Calculated properties

formula & space group & case & method & specific surface energy [J m-2] \\
\hline
gamma-tantalum oxide nitride(1 1 0) surface & - & - & r2SCAN meta-GGA & 1.00 \\
AsNb₅Si₂(1 1 0) surface & I4/mcm & - & r2SCAN+rVV10 & 2.55 \\
zinc blende cadmium(II) telluride(2 1 1) surface & F4̄3m & - & r2SCAN meta-GGA & 0.39 \\
Au₃CaSn₂(3 0 1) surface & Pnma & - & r2SCAN meta-GGA & 0.64 \\
ThMoSn2 & Pnma & (010) surface & r2SCAN+rVV10 & 1.01 \\
platinum digermanide(0 0 1) surface & Pnnm & - & r2SCAN meta-GGA & 1.08 \\
HfNZr₄(1 0 1̄) surface & C2/c & - & r2SCAN meta-GGA & 2.14 \\
AlCuZr₄(3 1 2) surface & I422 & - & r2SCAN meta-GGA & 1.84 \\